First-principles data

Compound, Symmetry, Case, Method, Remark, Result
a free-standing (101) film of 6 cation layers cut from tetragonal (P42/nmc) Hf0.5Zr0.5O2, -, "indexed on a 3.6 × 3.6 × 5.2 Å cell, Hf and Zr in alternate planes, bare, doped with 1 Y for Hf and 1 interstitial H per 45 Å² cell, dopants in the outermost cation layer", one-shot HSE06 on r²SCAN+rVV10 orbitals and geometries, not checked against measurements; the k-mesh can miss a band edge, ionisation energy at the face closer to the dopants 6.55 eV; IP (far surface) 7.89 eV; electron affinity E_ea of the film face nearer the dopant atoms 0.93 eV; electron affinity E_ea of the film face away from the dopants 2.28 eV; calculated VBM–CBM gap (counting any surface states) 5.61 eV
the reaction 2 Ni(EtCp)2(g) + SiH3Cl(g) → Ni2Si(s) + 4 cyclo[C(CHCH3)CHCHCHCH](g) + 3 H2(g) + HCl(g), -, -, optB88-vdW//rev-vdW-DF2, "this method missed its lab check, putting depositions too far uphill", reaction energy from total electronic energies 1.95 eV; reaction free energy at 200 °C with each gas at 1 bar -1.99 eV; reaction free energy at 300 °C with each gas at 1 bar -2.67 eV; reaction free energy at 400 °C with each gas at 1 bar -3.37 eV
β-Ga₂O₃, C2/m, "Li_Ga–Si_Ga pair, charge -1, on the Ga site with 4 O at 1.84 to 1.87 Å and the Ga site with 6 O at 1.94 to 2.07 Å, atom: Si with 4 O at 1.61 to 1.68 Å, part of the defect", HSE06 ΔSCF on r²SCAN geometries, such values missed their lab check; the frozen core may make Si's shifts 10 to 20% too large, Si 2p XPS chemical shift vs. Si on the Ga site (q = +1) -0.84 eV
surface reaction RhCl(PF₃)₂_ads → Rh(PF₃)₂_ads + Cl_ads on Rh(211) with 7.3 × 10¹⁴ cm⁻² of preadsorbed CO, -, 1.78 nm² cell, r²SCAN+rVV10//rev-vdW-DF2, the same calculation in rev-vdW-DF2 missed its lab check on clean surfaces' barriers; it may split as it lands; the slab's lower magnetic state isn't used, energy barrier for the surface reaction from the adsorbed initial state 0.15 eV